Calculated properties

Task: estimate the r²SCAN + Boltzmann transport with a constant relaxation time result for B2 AgLa (DFT-r2SCAN optimised crystal structure) (remark: this method missed its lab check on Hall coefficients for a constant mean free path; the lattice has imaginary phonons at 295 K in one or more functionals).
Answer: ordinary weak-field Hall coefficient at 295 K (negative if electron-like) 1.31 ×10⁻¹⁰ m³/C

Q: What does r²SCAN ΔSCF on r²SCAN+rVV10 geometries give for a C atom (in C8H24N4Ta; bonded to 3 H and N; one of 8 alike) of reacted Ta(NMe2)5 (split into C8H24N4Ta (on Al and O) and C2H6N (on Al)) on clean (0001)-oriented α-Al₂O₃ surface (adsorbed at an areal density of 0.73/nm²) (remark: its lab check passed, but had no case like this; other products may be lower)?
A: The core-level C 1s binding energy (from the vacuum level of the adsorbate-free surface, calibrated to one measured line) is 290.91 eV.